Calculated properties

We ran PET-OMAD-S (machine-learned potential) on NaCl-type thallium bromide (+2.4% uniaxial strain along [001]) and found that its energy relative to the unstrained cell is 2.654 meV/atom and its uniaxial stress, positive in tension is 0.940 GPa. We ran PBE on Li2TaNbO6 (R-3) and found that its volume is 10.9 Å³/atom. When CoNiSi2 (P4/mmm) is calculated with PBE, the density of states within about 0.2 eV of the Fermi level is 0.526 states/eV per atom. We ran PBEsol on BeZn3Te4 (P3m1) (+5.4% shear strain between [1-100] and [0001]) and found that its mean distance to the nearest neighbour is 2.547 Å, its shortest distance from Be to its first shell of neighbours is 2.445 Å and its longest distance from Be to its first shell of neighbours is 2.540 Å. When AlInN2 (P3m1) is calculated with GW (G0W0@PBEsol), the calculated band gap is 1.78 eV. Experimentally, Al0.5In0.5N (alloy, wurtzite, P63mc) has an optical gap of 2.56 eV (film, sputtered on sapphire, degenerate n-type 10^20-10^21 cm-3, Burstein-Moss shifted). When VZr2N3 (I4/mmm) is calculated with MACE-MPA-0 (machine-learned potential), the formation energy is -1.45 eV/atom. We ran Tersoff (force field) on Si7C (Amm2) (-2.4% biaxial strain in the (001) plane) and found that its volume is 16.5 Å³/atom. We ran PBEsol on Ti2NbC2N (I4mm) (-4.5% uniaxial strain along [100]) and found that its lattice constant c is 13.05 Å, its density is 6.347 g/cm³, its mean distance to the nearest neighbour is 2.114 Å, its shortest distance from N to its first shell of neighbours is 2.117 Å, its longest distance from N to its first shell of neighbours is 2.235 Å and its mean transverse strain is 1.095 %. We ran PET-MAD-S 1.6 (machine-learned potential) on ReMo3SSe7 (P3m1) (remark: doubtful: it includes the strain energy of another functional's geometry) and found that its formation energy is -0.60 eV/atom. When CdHgZn2S4 (P3m1) (+3% biaxial strain in the (0001) plane, other dimensions held) is calculated with PBEsol, the electron effective mass is 0.09 m_e. When CuAu-ordered GaAlN2 (P-4m2) (+1% biaxial strain in the (001) plane) is calculated with PBE, the calculated smallest direct gap is 2.611 eV. We ran PBE on CaAl2Ge2 (P-3m1) and found that its density of states within about 0.2 eV of the Fermi level is 0.116 states/eV per atom.